Computed values

CrSnSe₃ (R3̄) / r2SCAN / mean Cr Bader volume 10.9 Å^3 / mean Sn Bader volume 21.2 Å^3 / mean Se Bader volume 28.9 Å^3
Mg14ZnGa (Amm2) / r2SCAN / mean Mg Bader volume 14.2 Å^3 / mean Zn Bader volume 45.2 Å^3 / mean Ga Bader volume 45.0 Å^3